DFT results

monoclinic HfO₂(-111) with a hydroxylated surface of 2.3 μ1-OH and 2.3 bridging OH per nm², in which 3.1 OH per nm² were replaced by F, recoil ejection of HfF from the surface, outward normal kick, whole HfF moiety, anchored by 5 Hf-O and 1 Hf-F bonds, Hf 1.85 Å below the highest atom, 1.31 nm² cell, 0 K by r²SCAN+rVV10 on r²SCAN geometries (remark: not checked against measurements) => rigid separation energy of neutral HfF from the surface (no atoms relaxed) 20.93 eV